First-principles data

Calculations on a single O-for-Mo substitution 2.4 Å deep in the Si-terminated (10-11) slab of hexagonal MoSi2 (off-site relaxation of O) with BEEF-vdW on rescaled rev-vdW-DF2 geometries (remark: the same calculation in rev-vdW-DF2 missed its lab check on pure metals; metastable, as the impurity lies over 1 eV lower away from the site) yield an energy to replace one molybdenum atom with oxygen, using gaseous H2O minus H2 as the source and solid molybdenum as the sink of 2.81 eV and a ΔE_seg (this site minus the equivalent site at 4.6 Å depth) of -0.64 eV.
Calculations on the Zn_{Si}–N_{Si} complex in Si-I (ground-state configuration in each charge state) with r2SCAN yield a (0/−1) level relative to the valence band maximum of 0.08 eV, a pressure dependence of the (0/-1) level above E_V, d(E_T − E_V)/dP of 13 meV/GPa and a linear pressure coefficient of E_CBM − ε(0/-1) of -31 meV/GPa.
With r²SCAN-D4//ωB97X-D3(BJ), we obtain for gaseous WFCl⁻ (quartet, anion of: chlorofluorotungsten) (remark: the doublet is spin-contaminated, so the true gap may differ much; a ground state's spin is unsure) an electronic energy of the doublet relative to the quartet of 0.15 eV.
Calculations on TaF4_ads → TaF3_ads + F_ads on aluminum-terminated Al3Ta(110) with rev-vdW-DF2 (remark: this method missed its lab check) yield an activation barrier relative to the adsorbed reactant of 0.52 eV.